DFT results

HSE06-D3(BJ)//r²SCAN+rVV10 gives the reaction (O)2SiH(NMe2)* + H2O → (O)2SiH(OH)* + HNMe2 (co-reactant's ligand exchange; following O-H* + SiH(NMe2)3 → O-SiH(NMe2)2* + HNMe2 and then O-H* + O-SiH(NMe2)2* → (O)2SiH(NMe2)* + HNMe2; the grafted Si is bonded to two O of the surface) on amorphous SiO₂ with 4.1 × 10¹⁴ OH groups/cm² (in-plane supercell area of 1.45 nm²) (remark: one patch of a glass that a learned potential made) an E_LUMO of the reacted slab vs. vacuum (any gas-phase product removed) of -1.88 eV.